Simulation summary

gaseous Zr(OMe)3(OSiMe3)⁻ (doublet, anion of: trimethoxo(trimethylsiloxo)zirconium) was studied in ωB97X-D3(BJ) (remark: the ion is at best metastable), where its shortest Zr-O distance (center to ligand) equals 1.993 Å, its longest Zr-O distance (center to ligand) equals 2.048 Å, its smallest O-Zr-O angle equals 91 degrees and its largest O-Zr-O angle equals 157 degrees.